scandium adatom on freestanding polycrystalline-type graphene with a 21.8° tilt grain boundary of pentagon-heptagon (5-7) dislocations, where it lands | r2SCAN+rVV10 (remark: the spin state depends on the k-mesh) | Hirshfeld moment of Sc: 0.69 μB | net spin moment: 1 μB